DFT results

compound; space group; case; functional; calculated band-gap energy [eV]; experiment
Pt2HfMgSr; I-4m2; -; LDA; 0.00; -
Cr8C5P3; C2; -; r²SCAN; 0.00; -
(110)-oriented Y5Te surface; P4/mmm; 5.4 Å thin film; LDA; 0.00; -
SnGaBa2As; P2_1/m; -; WC; 0.00; -
(110)-oriented Au2Yb surface; I4/mmm; 7.8 Å thin film; HSE06; 0.00; -
Hg2Zn3Se5; Imm2; -; LDA; 0.00; -
(110)-oriented ordered ZnSe0.5Te0.5 surface; I-42d; 6.2 Å thin film; r2SCAN+rVV10; 2.03; bulk ZnSe0.5Te0.5 (alloy, F-43m): band gap 2.3 eV
BiSbS3; C2/m; -; N12-SX; 1.71; -
(100)-oriented AlPt2ScCa surface; I-4m2; 12.5 Å thin film; vdW-DF-cx; 0.00; -
(001)-oriented Ni4CaSi6 surface; I-42m; 4.2 Å thin film; HSE06; 0.00; -
IrZrP; P-62m; -; HSE06; 0.00; -
(110)-oriented Zr3Sr2O8 surface; C2/m; 11.2 Å thin film; HSE06; 5.22; -
(10-10)-oriented In3IrCa3Ge2 surface; P-62m; 6.3 Å thin film; r²SCAN; 0.00; -
(11-20)-oriented Al4NiYGe2 surface; R-3m; 8.1 Å thin film; HSE06; 0.00; -
Au3Sb; Pmmn; -; HSE03; 0.00; -
ZnCoFe; I4mm; -; HSE06; 0.00; -